Simulation summary

r²SCAN+rVV10 gives Sc3P2Te (P63/mmc) a formation energy from the elements of -1.68 eV per atom.
r²SCAN+U predicts that Cu2Ta4O11 (P21/c) has a bulk modulus of 193 GPa.